First-principles data

The reaction N-GaMe2* + N2H4 → N-GaMe(NHNH2)* + CH4 (co-reactant's ligand exchange; following N-H* + GaMe3 → N-GaMe2* + CH4; the grafted Ga is bonded to one N and one NH2 of the surface) on β-Si₃N₄(0001) (NH₂: 6.0/nm², NH: 6.0/nm²) (1.50 nm² supercell) was studied in HSE06-D3(BJ)//r²SCAN+rVV10, where its calculated gap between the highest occupied and lowest unoccupied levels of the unreacted thin slab (surface states included) equals 4.36 eV, its energy of the slab's highest occupied state with respect to vacuum prior to reaction equals -5.21 eV, its position of the initial slab's lowest empty electronic state relative to E_vac equals -0.85 eV, its calculated band gap of the thin slab after the reaction step (surface states included, any gas-phase product removed) equals 4.01 eV, its post-reaction HOMO level of the slab relative to E_vac (any gaseous by-product removed) equals -4.84 eV and its lowest unoccupied orbital energy of the slab on the vacuum scale after the step, once any gaseous product has left equals -0.83 eV.
Within HSE06-D3(BJ)//r²SCAN+rVV10, the etch step (*Si)SiF3 + F2(g) → *SiF + SiF4(g) (F2 breaking the last Si-Si back bond; once the site has reacted with 2 HF) on slab of Si(110) whose top-layer atoms are each capped with one H (1.25 nm² surface cell) (remark: its k-points omit Γ, so the gap may be too wide) is found to have a calculated gap between the highest occupied and lowest unoccupied levels of the thin slab before reaction, including surface states of 2.50 eV, an energy of the highest occupied state of the initial slab, referenced to vacuum of -5.79 eV and a lowest unoccupied orbital energy of the initial slab on the absolute vacuum scale of -3.29 eV.
Within HSE06-D3(BJ)//r²SCAN+rVV10, the reaction O-Si(OEt)3* + H2O2 → O-Si(OEt)2(OOH)* + EtOH (co-reactant's ligand exchange; following O-H* + Si(OEt)4 → O-Si(OEt)3* + EtOH; the grafted Si is bonded to one O of the surface) on α-cristobalite SiO2(101) with 4.9 single silanols per nm² (1.63 nm² cell) is found to have a calculated gap between the highest occupied and lowest unoccupied levels of the unreacted thin slab (surface states included) of 7.08 eV, an energy of the slab's highest occupied state with respect to vacuum prior to reaction of -7.99 eV, a position of the initial slab's lowest empty electronic state relative to E_vac of -0.90 eV, a calculated band gap of the thin slab after the reaction step (surface states included, any gas-phase product removed) of 7.05 eV, a post-reaction HOMO level of the slab relative to E_vac (any gaseous by-product removed) of -8.32 eV and a lowest unoccupied orbital energy of the slab on the vacuum scale after the step, once any gaseous product has left of -1.27 eV.